Calculated properties

crystal, system, method, remark, interaction energy (1 Å apart) [eV], interaction energy (1.1 Å apart) [eV], interaction energy (1.2 Å apart) [eV], interaction energy (1.3 Å apart) [eV], interaction energy (1.4 Å apart) [eV], interaction energy (1.5 Å apart) [eV]
pair of neutral N and Cd atoms in vacuum, "most stable electronic state found, E = 0 for the dissociated atoms", scalar-relativistic Hartree-Fock, not checked against measurements, 54.62, 36.21, 24.47, 16.73, 11.40, 7.782